DFT results

When a neutral germanium vacancy in KLaGeS4 (P21, No. 4) (28-atom cell, from the pure elements) is calculated with DFT-PBEsol, the E_f is 3.40 eV. We ran DFT-HSE06 on neutral potassium on the lead site in potassium lead hafnium selenide (K2PbHfSe4) (P2/m, No. 10) (32-atom cell, from the pure elements) (remark: doubtful: it includes the strain energy of another functional's geometry) and found that its E_f is -0.03 eV.